Compound	Case	Method	Remark	Atoms-in-molecules (AIM) charge on Si in the ground state [e]	QTAIM charge of Si in the presence of the core hole, including the hole's charge [e]
(2×1)-reconstructed Si(100) surface with each dimer atom capped by one H	surface Si atom (bonded to 3 Si, and to Co of the adsorbate; level with the adsorbate-free surface's top heavy atom) beside the adsorbed product of the step Si-H* + CoCp(CO)2 → Si-Co(CO)2* + CpH, θ = 0.85 nm⁻²	r2SCAN on r2SCAN+rVV10 geometries	the product may have lower forms	0.21	-1.02